BiAsF10 (P4/m)
functional: PBE+D3
remark: doubtful: it includes the strain energy of another functional's geometry
mixing energy relative to BiF5 and AsF5 in the I4/m structure: 39.73 meV/atom